Simulation summary

formula	space group	system	method	HSE06 gap at a Fock exchange fraction of 10% [eV]
Ru2Nb3O10	P4_2/mnm, #136	share: 10	HSE06 with 10% exact exchange	0.00